Simulation summary

Crystal, Functional, Remark, Substitutional As energy relative to the most stable As site there [eV], Energy of the As–vacancy complex on Rh sites above the most stable As configuration there [eV]
arsenic diffusion in the Rh lattice, r²SCAN, this method missed its lab check, 0.00, 1.42